Calculated properties

When the ligand transfer F* + SiHCl(CH3)2 → H* + SiFCl(CH3)2, which hands H to a top Ga atom (originally bonded to 3 F and 2 O) on fluorinated β-Ga2O3(010), with 11.6 F per nm² (1.37 nm² cell) is calculated with r²SCAN+rVV10 (remark: the surface is metastable, as it has a lower form), the H-Ga separation at the saddle point (bond formed in the reaction) is 1.59 angstrom, the Si-F separation at the saddle point (bond formed in the reaction) is 2.00 angstrom, the silicon-hydrogen distance in the transition-state geometry, for the bond that breaks is 1.74 angstrom, the F-Ga distance at the transition state, a bond that the reaction breaks, shorter of two is 1.84 angstrom, the F-Ga distance at the transition state, a bond that the reaction breaks, longer of two is 2.90 angstrom and the lower bound on the barrier's imaginary frequency along the reaction coordinate at the transition state is 84 1/cm.